compound  space group  system  functional  result
Ga2Al3NP4  Cm  -1.5% biaxial strain in the (100) plane, other dimensions held  GFN1-xTB (tight binding)  strain-induced change in total energy 5.050 meV atom⁻¹; average of the two in-plane principal stresses (tension taken as positive) -2.839 GPa
ordered Ga0.75Al0.25N  Pm  (001) plane strained biaxially by +2%, remaining dimensions unchanged  PBEsol  strain-induced change in total energy 12.23 meV atom⁻¹; average of the two in-plane principal stresses (tension taken as positive) 8.581 GPa
NaAgClBr  R3m  +3% biaxial strain in the (0001) plane, other dimensions held  MACE-MPA-0 (machine-learned potential)  strain-induced change in total energy 7.228 meV atom⁻¹; average of the two in-plane principal stresses (tension taken as positive) 1.431 GPa
O1 P1 Y1 Zn1  R-3m  (10-10) plane strained biaxially by +1.6%, remaining dimensions unchanged  PET-OMAD-S (machine-learned potential)  strain-induced change in total energy 6.034 meV atom⁻¹; average of the two in-plane principal stresses (tension taken as positive) 3.658 GPa
SnSi5Ge6  P-4m2  +3.38% shear strain between [110] and [001]  PET-OMAD-S (machine-learned potential)  strain-induced change in total energy 3.601 meV atom⁻¹; shear stress component 1.575 GPa
fcc LaH3  -  under uniaxial strain of +0.5% in the [110] direction  PBE  strain-induced change in total energy 0.036 meV atom⁻¹; uniaxial stress (tension positive) 0.244 GPa
ordered W0.375Mo0.625N  C2/m  +2% axial strain along [001] at fixed cross-section  PET-OMat-S (machine-learned potential)  strain-induced change in total energy 6.824 meV atom⁻¹; uniaxial stress (tension positive) 10.31 GPa
In3GaSe4  P3m1  +3.6% shear strain between [1-100] and [0001]  MACE-MPA-0+D3(BJ) (machine-learned potential)  strain-induced change in total energy 1.053 meV atom⁻¹; shear stress component 0.325 GPa